Compound, Symmetry, Functional, Result
orthorhombic NiRh6Ir5, "Cmmm, orthorhombic", r²SCAN, nearest-neighbour Ir–Ir distance 2.66 angstrom; shortest Ni–Rh bond length 2.66 angstrom; nearest-neighbour Rh–Rh distance 2.67 angstrom; shortest Rh–Ir bond length 2.68 angstrom
Mg6Ir2Zn, P42/mnm, r²SCAN, shortest Mg–Zn bond length 2.67 angstrom; shortest Mg–Ir bond length 2.78 angstrom
Zr5GaGe3, P63/mcm, r²SCAN, shortest Zr–Ga bond length 2.69 angstrom; shortest Zr–Ge bond length 2.83 angstrom; nearest-neighbour Zr–Zr distance 2.86 angstrom
monoclinic AgPb(SeO3)2, "C2/c, monoclinic", r²SCAN, shortest Se–O bond length 1.68 angstrom; shortest Ag–O bond length 2.14 angstrom; shortest Pb–O bond length 2.58 angstrom